{"compound": "amorphous oxide with a metal composition of In:Ga:Zn = 1:4:1", "system": "In atom (with a share of the trapped electrons; neighbours O at 2.09, 2.25, 2.34 and 2.45 Å; nearest metal Ga at 2.61 Å; 1.09 Å from the defect) at an O vacancy (charge 0; the missing O was bonded to 1 In and 2 Ga; nearest metals In at 1.1 Å, Ga at 1.5 Å, Ga at 3.2 Å, Ga at 3.3 Å and Ga at 3.4 Å)", "method": "r²SCAN", "remark": "a learned potential made the glass; includes a lasting rearrangement of the glass", "number of s electrons gained within the atom's sphere on introducing the defect": 0.17}
{"compound": "reaction of adsorbed AlH3Cl with adsorbed MoO2Cl to form adsorbed MoHO2Cl and AlH2Cl on Mo(110)", "method": "harmonic transition-state theory on optB88-vdW//rev-vdW-DF2", "remark": "the same calculation in rev-vdW-DF2 missed its lab check on barriers; the barrier may be far too high, as the path may not begin at the reactant's lowest pose; the path may not begin at the reactant's pose; only an estimate, as no saddle converged", "log10 of the backward rate constant in site⁻¹ s⁻¹ at 300 °C and unit coverages": -0.3}
{"compound": "gas-phase reaction WCl5(NMe2) → WCl4(NMe2) + Cl", "method": "r2SCAN-D4//PBE0-D3(BJ)", "reaction enthalpy for bond cleavage at 298 K [kJ/mol]": 247.4}
{"compound": "otherwise H-covered Ge(110)", "system": "gain peak (mostly the Ge-H stretch of GeH bonded to three Ge) in the infrared difference spectrum (after less before, reacting groups only, field normal to the surface, 20 cm-1 line width) of the step GeH4(g) → GeH3* + H* (at two bonded surface atoms (bare Ge and bare Ge)), 1.4 nm² cell", "method": "r2SCAN+rVV10", "remark": "the product may have lower forms", "harmonic wavenumber [1/cm]": 2043}
{"compound": "gas-phase dissociation Fe(C4H6)(CO)3⁻ (rearranged) → Fe(C4H6)(CO)2⁻ + CO", "system": "ligand: butadiene", "method": "ωB97M-V//ωB97X-D3(BJ)", "remark": "not checked against measurements; the double hybrid and the other functionals disagree", "dissociation energy D_0 [eV]": 0.72}
{"compound": "amorphous indium-gallium oxide (1:1 In:Ga)", "system": "O atom (bonded to 1 In and 2 Ga; 1.50 Å from the defect) at interstitial H (charge +1; as a hydroxyl; nearest metals Ga at 2.4 Å, Ga at 2.5 Å, In at 2.5 Å, In at 2.6 Å and Ga at 3.1 Å)", "method": "HSE06 on r2SCAN geometries", "remark": "such values missed their lab check; a learned potential made the glass", "nuclear quadrupole coupling constant C_Q of ¹⁷O [MHz]": 3.29}
{"compound": "the gas-phase reaction AlH2F → AlH + HF", "method": "PBE0-D3(BJ)", "remark": "not checked against measurements", "HTS − H_reactants at 298 K, single step [kJ/mol]": 315.6, "single-step entropy of the transition state relative to the reactants at 298 K and 1 bar [J/(mol K)]": 10}
{"compound": "Si–O bond cleavage in SiF3-OSi(OH)3 (SiO2 cluster model) by OH⁻ and N(CH3)4⁺ in aqueous solution", "system": "3 extra explicit H2O, [preassociated etchant] = 1 M, associative alternative to the lowest-energy path found", "method": "PBE0-D3(BJ)/SMD//B3LYP-D4", "remark": "this method missed its lab check", "free energy of activation ΔG_act (25 °C, max. rise from reactants or any prior minimum) [kJ/mol]": 69.5}
{"compound": "Ni interstitial within a freestanding 2H-WSe2 monolayer", "method": "r2SCAN+rVV10", "remark": "the same atoms are lower as another defect; not checked against measurements", "binding energy of the free neutral atom to the sheet (positive if bound) [eV]": 2.47}
{"compound": "gas-phase reaction Al(CH3CH(CH2)CH3)2F → AlH(CH3CH(CH2)CH3)F + CH3C(CH2)CH3", "method": "PBE0-D3(BJ)", "magnitude of the imaginary frequency at the transition state [1/cm]": 628, "stretched C-H bond length in the TS geometry (bond breaking) [Å]": 1.738, "stretched Al-C bond length in the TS geometry (bond breaking) [Å]": 2.081, "length of the forming Al-H bond in the transition state [Å]": 1.665}
{"compound": "gas-phase dissociative electron attachment e⁻ + SiCl3(OSiMe3) → SiCl2(OSiMe3)⁻ + Cl", "method": "r2SCAN-D4//ωB97X-D3(BJ)", "remark": "not checked against measurements", "thermodynamic energy threshold E_thr at 0 K [eV]": 2.39}
{"compound": "gas-phase ion-pair process e⁻ + W(CO)4(PF3) → W(CO)4⁺ + PF3⁻ + e⁻", "method": "PBE0-D3(BJ)//ωB97X-D3(BJ)", "remark": "not checked against measurements", "thermodynamic energy threshold E_thr at 0 K [eV]": 10.27}
{"compound": "bare copper(111)", "system": "H2 adsorbed on a full inhibitor layer of 2,2,6,6-tetramethyl-3,5-heptanedione (enol) (bound by Hthd → C11H19O2* + ½ H2; 1.3 per nm²), 1.48 nm² supercell, gas pressure 10 Pa", "method": "transition-state theory on r2SCAN+rVV10", "remark": "this method missed its lab check on layers' densities and losses", "lg θeq for molecular adsorption at 250 °C, with no reactions considered": -8.7}
{"compound": "first intermediate along the pathway for aqueous Si–O cleavage by H2SO4 in SiO2 modeled as the Si(OH)3-OSi(OH)3 cluster", "system": "3 further explicit waters, etchant at 1 mol/L, its parts already together, associative path; at this point: adduct", "method": "B3LYP-D4/C-PCM", "Si–O distance to the leaving group [Å]": 1.652}
{"compound": "amorphous InGaZnO4 of low density (5.24 g/cm³)", "system": "24 Zn atoms, defect-free, quenched sample 2", "method": "r²SCAN", "remark": "such values missed their lab check; a learned potential made the glass", "overall mean magnitude of the ⁶⁷Zn NMR quadrupolar coupling C_Q [MHz]": 24.8, "site-averaged magnitude of the ⁶⁷Zn NMR quadrupolar coupling C_Q (17 sites with 4 O in the first coordination shell) [MHz]": 25.9, "site-averaged magnitude of the ⁶⁷Zn NMR quadrupolar coupling C_Q (7 sites with 5 O in the first coordination shell) [MHz]": 22.0}
{"compound": "wurtzite gallium mononitride", "system": "As_N, charge state 0, defect concentration 1×10²⁰ cm⁻³, T = 300 K, within the RTA", "method": "HSE06 (partly with r2SCAN force constants) + T-matrix and Boltzmann transport", "remark": "the same calculation in r2SCAN missed its lab check", "phonon frequency f_50 at 50% of the accumulated κph [THz]": 2.1, "cutoff phonon mean free path for 50% accumulation of κ_lat [nm]": 840}
{"compound": "oxygen vacancy (V_O) close to the interface between amorphous ZrO2 and amorphous Al2O3", "system": "3.1 Å from interface 2 in a-ZrO2, coordinated by 2 Zr", "method": "HSE", "remark": "one site in one model; shallow levels aren't counted; a lower structure may be missing", "thermodynamically stable charge state with EF at the valence band maximum of amorphous ZrO2 [e]": 2, "stable charge state with the Fermi level at the conduction band minimum of a-ZrO2 [e]": 0.00}
{"compound": "amorphous phase of Al2SiO5", "system": "one N2 molecule, closest guest–host pair N···O at 2.40 Å, in one cell's bottleneck, bounded by a ring of 4 Al, 2 Si and 6 O and centred 1.57 Å from the nearest atom of the glass without the guest", "method": "r2SCAN+rVV10", "remark": "not checked against measurements; a learned potential made the glass; bonds of the glass change; a lower path may be missing", "ETS − E_gas for permeation (TS: highest point of the easiest path through the glass, gas: free-gas reference state) [eV]": 3.09, "migration barrier from the lowest-energy site to the highest saddle point on the most favorable path through the glass [eV]": 3.01, "zero-point energy correction to the permeation barrier [eV]": 0.06}
{"compound": "hydroxylated monoclinic ZrO2(-111), with 4.5 bridging OH per nm², carrying the product of O-H* + MoO2Cl2 → O-MoO2Cl* + HCl", "system": "reaction MoO2Cl* + H2 → (MoO2Cl·H2)* (with its H-H bond parted), lateral cell area: 1.33 nm²", "method": "optB88-vdW//r2SCAN+rVV10", "remark": "not checked against measurements; a structure isn't fully relaxed; the precursor's own reaction is doubtful", "E(adsorbed products) − E(separated reactants) [eV]": 0.34}
{"compound": "HNEtMe adsorbed on Si(100)-(2×1), with one OH and one H on each dimer, and every OH on the same side of the row", "system": "associative (non-dissociative) adsorption at 0.85 nm⁻²", "method": "rev-vdW-DF2//r2SCAN+rVV10", "remark": "not checked against measurements", "adsorption energy, negative when adsorption is favourable [eV]": -0.91}
{"compound": "amorphous SiO2 with 4.1 OH per nm²", "system": "reaction O-H* + butanal → O-(butanal·H)*, 1.45 nm² cell", "method": "HSE06-D3(BJ)//r2SCAN+rVV10", "remark": "r2SCAN+rVV10 missed its lab check on barriers; one patch of a glass that a learned potential made; the slab has a lower form", "energy barrier with respect to the adsorbed state [eV]": 1.35, "transition-state level, with the zero of energy at the separated reactants [eV]": 0.12}
{"compound": "gas-phase reaction Ge(dmamp)2 + NH3 → Ge(NH2)(dmamp) + Hdmamp", "system": "dmamp: 1-dimethylamino-2-methyl-2-propoxo", "method": "r2SCAN-D4//PBE0-D3(BJ)", "remark": "not checked against measurements; the barrier from the reactants' complex may be much higher", "ΔH^‡ at 298 K for one step, referenced to isolated reactants [kJ/mol]": 78.2}
{"compound": "OH/Rh(211) adsorption system", "method": "rev-vdW-DF2", "remark": "this method missed its lab check", "formation energy referenced to gas-phase H2O and H2 [eV]": -0.58}
{"compound": "bare wurtzite ZnO(10-10)", "system": "ordered monolayer of the thiol C10H5F17S (R-SH → RS* + H*, R = 1H,1H,2H,2H-perfluorodecyl, H* on a surface anion), 2.39 molecules/nm², 2 per cell", "method": "rev-vdW-DF2", "remark": "this kind of calculation missed its lab check; such tilts were far too large", "average chain tilt angle with respect to the surface normal [°]": 56}